{"compound": "Cs3BeH5", "space_group": "I4/mcm", "method": "HSE06 hybrid DFT", "computed minimum direct energy gap [eV]": 3.67}
{"compound": "W2TbLiO8", "space_group": "P2, No. 3", "method": "HSE06 hybrid DFT", "remark": "4f levels left out", "computed minimum direct energy gap [eV]": 5.15}